{"compound": "β-phase ZrF4(-111)", "system": "ligand transfer F* + GaCl3 → Cl* + GaFCl2, which hands Cl to a top Zr atom (originally bonded to 6 F), 1.80 nm² supercell", "method": "r2SCAN+rVV10", "remark": "this method missed its lab check on barriers; a higher saddle may lie on the way; a lower path may exist; the barrier may be largely the molecule's release from another site", "E(TS) − E(adsorbed state) [eV]": 0.62, "transition-state energy relative to the separated reactants [eV]": -0.56, "Ea,rev (from the adsorbed products) [eV]": 0.10, "max_(i<j) (Ej − Ei) along the reaction path, including desorption [eV]": 1.80}
{"compound": "H-passivated GaN(000-1)", "system": "reaction AlCH3(g) + H* → AlH(CH3)* (insertion in a surface bond) at a surface N atom, H on 3 of every 4 surface atoms, 1.05 nm² slab cell", "method": "ωB97M-V//r2SCAN+rVV10", "remark": "not checked against measurements", "barrier height referenced to the adsorbed state [eV]": 1.16, "transition-state energy relative to the separated reactants [eV]": -0.44, "activation energy of the reverse reaction [eV]": 2.33}
{"compound": "GaF3(01-12) at its fivefold site", "system": "ligand transfer F* + BCl3 → Cl* + BFCl2, which hands Cl to a top Ga atom (originally bonded to 5 F; already with 1 Cl in place of as many F), 2.01 nm² cell", "method": "HSE06-D3(BJ)//r2SCAN+rVV10", "remark": "r2SCAN+rVV10 missed its lab check on barriers; other bonds change too", "Ea from an intermediate [eV]": 0.34, "transition-state energy relative to the separated reactants [eV]": -0.88, "reverse reaction barrier with an intermediate as the initial state [eV]": 0.30}
{"compound": "hydroxylated monoclinic HfO2(-111) surface with terminal and bridging OH densities of 2.3 and 2.3 nm⁻², respectively", "system": "reaction O-Co(C5H5)* + H2O → O-Co(OH)* + CpH (co-reactant's ligand exchange; following O-H* + CoCp2 → O-Co(C5H5)* + CpH; the grafted Co is bonded to two O of the surface), 1.31 nm² supercell", "method": "r2SCAN+rVV10", "remark": "this method missed its lab check on barriers; a spin crossing wasn't calculated; the barrier may be largely the molecule's release from another site", "barrier height referenced to the adsorbed state [eV]": 1.11, "transition-state energy relative to the separated reactants [eV]": -0.24, "activation energy of the reverse reaction starting from the adsorbed products [eV]": 0.69, "ΔE‡_overall, largest rise from any state to a subsequent one, desorption step included [eV]": 1.93}
{"compound": "hydroxylated α-cristobalite SiO2(101) (single silanols, 4.9 OH/nm²)", "system": "reaction Si-O-H* + ZrCl4 → Si-O-ZrCl3* + HCl (next cycle's ligand exchange; following O-H* + SiCl4 → O-SiCl3* + HCl and then O-SiCl3* + H2O → O-SiCl2(OH)* + HCl and then O-SiCl2(OH)* + H2O → O-SiCl(OH)2* + HCl and then O-SiCl(OH)2* + H2O → O-Si(OH)3* + HCl; the grafted Si is bonded to one O of the surface), cell area 1.63 nm²", "method": "rev-vdW-DF2//r2SCAN+rVV10", "remark": "r2SCAN+rVV10 missed its lab check on barriers", "E_act (adsorbed reactants → TS) [eV]": 0.73, "transition-state energy relative to the separated reactants [eV]": -0.49, "Ea,rev (from adsorbed products) [eV]": 0.26, "effective activation barrier E_eff (maximum height of any state above any preceding state, desorption included) [eV]": 0.75}
{"compound": "a-InGaZnO4 (6.9 OH/nm²)", "system": "reaction OH* + H2O2 → OOH* + H2O (surface group's replacement), cell area 1.16 nm²", "method": "r2SCAN+rVV10", "remark": "not checked against measurements; a higher saddle may lie on the way; one patch of a glass that a learned potential made", "E_act (adsorbed reactants → TS) [eV]": 0.66, "transition-state energy relative to the separated reactants [eV]": -0.71, "Ea,rev (from adsorbed products) [eV]": 0.30, "effective activation barrier E_eff (maximum height of any state above any preceding state, desorption included) [eV]": 1.38}
{"compound": "otherwise H-covered diamond(110)", "system": "reaction C2H2(g) → C2H2* (addition to dangling bonds; one C atom bonds to each site) at two top atoms that face each other across a trough (bare C and bare C), 1.07 nm² cell", "method": "r2SCAN+rVV10", "remark": "this method missed its lab check on barriers", "barrier height referenced to the adsorbed state [eV]": 0.44, "transition-state energy relative to the separated reactants [eV]": 0.18, "activation energy of the reverse reaction [eV]": 4.79, "Ea,overall (largest energy increase from any state to a later one) [eV]": 0.44}
{"compound": "amorphous Si3N4 with NH2 and NH surface densities of 4.3 and 4.3 nm⁻²", "system": "etch step (*N)3SiF + HF(g) → (*N)2SiF2 + *NH (HF breaking the Si-N back bond), fourfold-coordinated Si, initially 1.61 Å from F and 1.74/1.74/1.75 Å from its N neighbors, 1.75 Å bond dissociates, 1.16 nm² simulation cell", "method": "HSE06-D3(BJ)//r2SCAN+rVV10", "remark": "r2SCAN+rVV10 missed its lab check on barriers; a proton is already shared or passed in the adsorbed state; its edge-sharing tetrahedra may be unusually reactive; one patch of a glass that a learned potential made; one site of one small amorphous model; the surface is metastable, as it has a lower form", "E_act (adsorbed reactants → TS) [eV]": 2.12}
{"compound": "otherwise hydrogen-covered silicon (110) surface", "system": "reaction BH3(g) → BH2* + H* (dissociative adsorption) at two top atoms that face each other across a trough (bare Si and bare Si), 1.25 nm² supercell", "method": "r2SCAN+rVV10", "remark": "this method missed its lab check on barriers; no saddle was found", "Ea from the start of the path [eV]": 0.00}
{"compound": "otherwise clean AlN(10-10)", "system": "reaction GaCl2* → GaCl* + Cl* (decomposition of an adsorbed fragment; the group's Cl moves to a surface Al atom that is three or more bonds from its site, and its Ga atom bonds to a surface N atom that is two bonds from its site) at two bonded surface atoms (Al-H and N-GaCl2), cell area 1.23 nm²", "method": "rev-vdW-DF2//r2SCAN+rVV10", "remark": "r2SCAN+rVV10 missed its lab check on barriers; the surface rearranged as it relaxed", "activation energy measured from the first image of the path [eV]": 0.14, "activation barrier for the reverse reaction [eV]": 0.01}
{"compound": "bare m-ZrO2(001)", "system": "etch step *ZrBr2 + HBr(g) → *ZrBr2-Br + H (on 1 O), where Br is shared with Zr (HBr splitting its H-Br bond; once the site has reacted with 2 HBr), cell area 1.07 nm²", "method": "HSE06-D3(BJ)//r2SCAN+rVV10", "remark": "not checked against measurements; a barrierless path may exist; the molecule first splits at other atoms; the saddle may be that of another motion; the surface is metastable, as it has a lower form", "E_act (adsorbed reactants → TS) [eV]": 1.09, "transition-state energy relative to the separated reactants [eV]": 0.55, "overall activation barrier ΔE‡ (largest uphill difference between any state and a subsequent one) [eV]": 1.09}
{"compound": "uncovered Ir(111) surface", "system": "reaction RuCp2 → C10H9Ru* + H* (dissociative adsorption), 1.02 nm² supercell", "method": "rev-vdW-DF2//r2SCAN+rVV10", "remark": "r2SCAN+rVV10 missed its lab check on barriers; a barrierless path may exist; the saddle may be that of another motion", "barrier height referenced to the adsorbed state [eV]": 0.17, "transition-state energy relative to the separated reactants [eV]": -0.53, "activation energy of the reverse reaction [eV]": 0.64, "Ea,overall (largest energy increase from any state to a later one) [eV]": 0.17}
{"compound": "H-Ge(110) surface with each top Ge atom singly terminated", "system": "etch step (*Ge)(*GeH)2Ge• + BCl3(g) → (*Ge)(*GeH)2GeCl + BCl2(g) (the dangling bond taking Cl from BCl3), cell area 1.36 nm²", "method": "RPBE//r2SCAN+rVV10", "remark": "r2SCAN+rVV10 missed its lab check on barriers; semilocal DFT tends to lower or remove radicals' barriers", "E_act (adsorbed reactants → TS) [eV]": 1.48, "transition-state energy relative to the separated reactants [eV]": 1.68, "ΔE_overall (maximum of later-state minus earlier-state energy, incl. desorption) [eV]": 1.68}
{"compound": "4H-SiC(000-1), with one H on each top C atom", "system": "etch step (*Si)3CH + HCl(g) → (*Si)3CCl + H2(g) (HCl replacing H), 0.98 nm² cell", "method": "rev-vdW-DF2//r2SCAN+rVV10", "remark": "r2SCAN+rVV10 missed its lab check on barriers; on the hexagonally stacked one of this polytype's two terraces", "E_act (adsorbed reactants → TS) [eV]": 3.21, "transition-state energy relative to the separated reactants [eV]": 3.05, "reverse barrier height measured from the adsorbed product state [eV]": 2.55, "ΔE_overall (maximum of later-state minus earlier-state energy, incl. desorption) [eV]": 3.21}
{"compound": "In0.5Ga0.5P (001) 2x2 with H surface termination", "system": "reaction Zn(C2H5)2(g) + H* → ZnC2H5* + C2H6(g) (exchange with a surface group; the molecule's C atom bonds to the surface group's H atom, and the rest of the molecule stays on the surface) at a surface P atom, single H on every dimer, 1.28 nm² surface cell", "method": "r2SCAN+rVV10", "remark": "not checked against measurements; one random arrangement of the alloy", "E_act (adsorbed reactants → TS) [eV]": 0.73, "transition-state energy relative to the separated reactants [eV]": -0.04, "Ea,rev (from adsorbed products) [eV]": 1.42, "effective activation barrier E_eff (maximum height of any state above any preceding state, desorption included) [eV]": 0.73}
{"compound": "hydroxylated α-Al2O3(0001) surface with 15.3 nm⁻² of bridging OH", "system": "reaction O-H* + Al(acac)3 → O-Al(acac)2* + Hacac (first ligand exchange), cell area 1.37 nm²", "method": "r2SCAN+rVV10", "remark": "this method missed its lab check on barriers; a higher saddle may lie on the way; crowded by its periodic images; other bonds change too", "E_act (adsorbed reactants → TS) [eV]": 0.95, "transition-state energy relative to the separated reactants [eV]": -0.53, "Ea,rev (from adsorbed products) [eV]": 0.05}
{"compound": "pristine bixbyite Sc2O3(111) surface", "system": "ligand transfer O* + SF4 → O-SF3* + F*, which hands F to a top Sc atom (originally bonded to 5 O), 1.67 nm² supercell", "method": "rev-vdW-DF2//r2SCAN+rVV10", "remark": "not checked against measurements; a barrierless path may exist; the ligand ends on another atom", "E(TS) − E(adsorbed state) [eV]": 0.05, "transition-state energy relative to the separated reactants [eV]": -0.88, "activation energy of the reverse reaction [eV]": 0.77}
{"compound": "a-GeO2", "system": "reaction Ge-O + NH3 → Ge-NH2 + H-O of one molecule with one Ge-O bond, at a representative 1.76 Å bond whose attacked Ge binds O at 1.74, 1.75, 1.76 and 1.77 Å and whose leaving O binds 2 Ge at 126° to the bond", "method": "r2SCAN+rVV10", "remark": "barely checked against measurements; a learned potential made the glass; other bonds change too; probably about 0.2 eV too low, to judge by coupled cluster on molecules; the highest of 2 saddles; includes the molecule's move from another atom, where it may react more easily; the attacked bond doesn't fully break; a higher saddle may lie on the way", "activation energy Ea from the lowest-energy pre-reaction state at the bond [eV]": 1.78}
{"compound": "uncovered Ta(110) surface", "system": "reaction Et* + H* → C2H6 (ligand's removal by adsorbed hydrogen; following C2H6 → Et* + H*), 1.23 nm² supercell", "method": "RPBE//r2SCAN+rVV10", "remark": "not checked against measurements", "reaction barrier [eV]": 1.73, "activation energy of the reverse reaction starting from the adsorbed products [eV]": 1.00}
{"compound": "otherwise clean GaAs(001)-β2(2×4)", "system": "reaction Al(CH3)2* → AlCH3* + CH3* (decomposition of an adsorbed fragment; the group's CH3 moves to a surface Ga atom that is two bonds from its site, and its Al atom bonds to a surface As atom that is bonded to its site) at a threefold atom at the trench's edge and the dimer atom that it bears (Ga-CH3 and As-Al(CH3)2), 2.55 nm² cell", "method": "HSE06-D3(BJ)//r2SCAN+rVV10", "remark": "r2SCAN+rVV10 missed its lab check on barriers; the surface rearranged as it relaxed", "reaction barrier [eV]": 1.12, "activation energy of the reverse reaction [eV]": 0.57}
{"compound": "Si0.5Ge0.5(100), with OH on each dimer's Si and H on its Ge, on alternate sides of the row", "system": "etch step (*GeH)(*Si)2Si(OH) + HF(g) + HF(g) → (*GeH)(*Si)2SiF + HF(g) + H2O(g) (HF replacing OH, with a second HF as the proton's relay), at the Si that starts bonded to O at 1.66, Si at 2.35, Si at 2.36 and Ge at 2.47 Å, whose 1.66 Å bond breaks, 1.22 nm² cell", "method": "r2SCAN+rVV10", "remark": "this method missed its lab check on barriers; one random arrangement of the alloy", "E_act (adsorbed reactants → TS) [eV]": 0.91, "transition-state energy relative to the separated reactants [eV]": -0.55, "reverse barrier height measured from the adsorbed product state [eV]": 0.71, "ΔE_overall (maximum of later-state minus earlier-state energy, incl. desorption) [eV]": 1.06}
{"compound": "a-Y2Si2O7", "system": "reaction Si-O + HF → Si-F + H-O of one molecule with one Si-O bond, arithmetic mean across 2 typical bonds", "method": "rev-vdW-DF2 on r2SCAN+rVV10 geometries", "remark": "barely checked against measurements; a learned potential made the glass; probably about 0.2 eV too low, to judge by coupled cluster on molecules; the search is unsure in glasses with a metal; many such bonds gave no path; at some sites a higher saddle may lie on the way; at some sites it includes the molecule's move from another atom, where it may react more easily; at some sites the H passes by way of another atom", "activation energy Ea from the lowest-energy pre-reaction state at the bond [eV]": 1.26}
{"compound": "amorphous Si2N2O terminated with 1.7 NH2, 3.4 OH and 3.4 NH groups per nm²", "system": "etch step (*N)(*O)2Si(NH2) + HF(g) + NH3(g) → (*N)(*O)2SiF + NH3(g) + NH3(g) (HF replacing NH2, with NH3 as the proton's relay), reacting Si: initial d(Si-O) = 1.63, 1.64 Å, d(Si-N) = 1.71, 1.72 Å, 1.71 Å bond broken, 1.18 nm² supercell", "method": "RPBE//r2SCAN+rVV10", "remark": "r2SCAN+rVV10 missed its lab check on barriers; a higher saddle may lie on the way; a proton is already shared or passed in the adsorbed state; its edge-sharing tetrahedra may be unusually reactive; one patch of a glass that a learned potential made; one site of one small amorphous model; other bonds change too; the saddle covers only a later part of the step; the saddle may be that of another motion; the surface is metastable, as it has a lower form", "E_act (adsorbed reactants → TS) [eV]": 0.38}
{"compound": "single-layer WS2", "system": "etch step O3(g) → O (on 1 S) + O2 (near the surface, with no covalent bond to it) (O3 breaking its O-O bond), 1.39 nm² supercell", "method": "HSE06-D3(BJ)//r2SCAN+rVV10", "remark": "not checked against measurements; a spin crossing wasn't calculated; its electronic state is in doubt", "E(TS) − E(adsorbed state) [eV]": 0.97, "activation energy of the reverse reaction [eV]": 3.15, "Ea,overall (largest rise from any state to a later one) [eV]": 0.97}
{"compound": "hydroxylated hexagonal La2O3(0001) at a coverage of 10.0 OH per nm²", "system": "reaction O-AlCl2* + H2O → O-AlCl(OH)* + HCl (co-reactant's ligand exchange; following O-H* + AlCl3 → O-AlCl2* + HCl; the grafted Al is bonded to one O and one OH of the surface), 1.20 nm² supercell", "method": "r2SCAN+rVV10", "remark": "this method missed its lab check on barriers; other bonds change too; the barrier may be largely the molecule's release from another site; the products lie above the transition state; the saddle covers only part of the step; the saddle may be that of another motion", "barrier height referenced to the adsorbed state [eV]": 0.94, "transition-state energy relative to the separated reactants [eV]": 0.04, "ΔE‡_overall, largest rise from any state to a subsequent one, desorption step included [eV]": 1.91}
{"compound": "amorphous Si:H at 10 at.% H concentration (cell composition H12Si108)", "system": "reaction Si-H + CH3OH → Si-OCH3 + H2 of one molecule with one Si-H bond, cleaving one typical 1.5 Å bond, attacked Si center with r_Si–H = 1.50 Å and r_Si–Si = 2.33/2.35/2.48 Å, leaving H coordinated by 1 Si", "method": "PBE0-D3(BJ) on r2SCAN+rVV10 geometries", "remark": "barely checked against measurements; a learned potential made the glass; other bonds change too; probably about 0.2 eV too low, to judge by coupled cluster on molecules; the highest of 2 saddles", "activation energy Ea from the lowest-energy pre-reaction state at the bond [eV]": 2.33}
{"compound": "chlorinated rutile TiO2(110) surface with 2.6 terminal and 2.6 bridging Cl atoms per nm²", "system": "etch step *TiCl2 + *O + HF(g) + HF(g) → *TiCl2-F + *O-H + HF(g), where F is shared with Ti (HF splitting its H-F bond over TiCl2 and O, with a second HF as the proton's relay), initial bond lengths of one Ti at the site: Ti–O 1.83, 1.84, 1.96, 2.01 Å and Ti–Cl 2.47, 2.50 Å, 1.15 nm² cell", "method": "RPBE//r2SCAN+rVV10", "remark": "not checked against measurements; a barrierless path may exist; a higher saddle may lie on the way; includes the strain of a crowded layer; sensitive to the slab's thickness; the barrier may be largely the molecule's release from another site; the saddle covers only a later part of the step", "E(TS) − E(adsorbed state) [eV]": 1.25, "transition-state energy relative to the separated reactants [eV]": 0.83}
{"compound": "Cl-passivated Ge(001)-(2×1)", "system": "reaction H(g) + Cl* → HCl(g) (abstraction by a radical) at a surface Sn atom next to Ge, 2.56 nm² supercell", "method": "r2SCAN+rVV10", "remark": "this method missed its lab check on barriers", "barrier height referenced to the adsorbed state [eV]": 0.05, "transition-state energy relative to the separated reactants [eV]": -0.02, "ΔE‡_rev (referenced to an intermediate) [eV]": 1.40, "ΔE‡_overall, largest rise from any state to a subsequent one, desorption step included [eV]": 0.29}
{"compound": "bare (10-10) surface of wurtzite ZnO", "system": "ligand transfer O* + TaF5 → O-TaF4* + F*, which hands F to a top Zn atom (originally bonded to 3 O), 1.34 nm² supercell", "method": "r2SCAN+rVV10", "remark": "not checked against measurements; a higher saddle may lie on the way; the saddle may be that of another motion", "E(TS) − E(adsorbed state) [eV]": 1.00, "transition-state energy relative to the separated reactants [eV]": -2.13, "activation energy of the reverse reaction [eV]": 0.02}
{"compound": "bare GaP(110)", "system": "etch step CH3Cl(g) → CH3 (on 1 P) + Cl (on 1 Ga) (CH3Cl breaking its C-Cl bond), 1.25 nm² cell", "method": "ωB97M-V//r2SCAN+rVV10", "remark": "not checked against measurements", "E(TS) − E(adsorbed state) [eV]": 0.94, "transition-state energy relative to the separated reactants [eV]": 0.33, "activation energy of the reverse reaction [eV]": 2.13, "Ea,overall (largest rise from any state to a later one) [eV]": 0.94}
{"compound": "clean (110)-oriented InAs surface", "system": "reaction Zn(C2H5)2(g) → ZnC2H5* + C2H5* (dissociative adsorption; ZnC2H5 goes to the As atom and C2H5 to the In atom) at two bonded surface atoms (bare In and bare As), 1.57 nm² supercell", "method": "rev-vdW-DF2//r2SCAN+rVV10", "remark": "r2SCAN+rVV10 missed its lab check on barriers", "barrier height referenced to the adsorbed state [eV]": 0.40, "transition-state energy relative to the separated reactants [eV]": -0.28, "activation energy of the reverse reaction [eV]": 0.69, "Ea,overall (largest energy increase from any state to a later one) [eV]": 0.40}
{"compound": "otherwise hydrogen-covered germanium (001)-(2×1) surface", "system": "reaction SiH2Cl2(g) → SiH2Cl* + Cl* (dissociative adsorption; SiH2Cl goes to the P atom and Cl to the Ge atom) at the two atoms of one dimer (bare Ge and bare P), 2.56 nm² supercell", "method": "r2SCAN+rVV10", "remark": "this method missed its lab check on barriers", "barrier height referenced to the adsorbed state [eV]": 0.42, "transition-state energy relative to the separated reactants [eV]": 0.03, "activation energy of the reverse reaction [eV]": 0.36, "Ea,overall (largest energy increase from any state to a later one) [eV]": 0.42}